First-principles data

At the r2SCAN+D3(BJ)-ATM level, Sn$_{2}$ZrS$_{3}$Se$_{3}$ (P3m1) (+0.5% biaxial strain parallel to (0001)) shows an energy relative to the unstrained structure of 0.570 meV/atom and an average in-plane stress (tensile positive) of 0.730 GPa.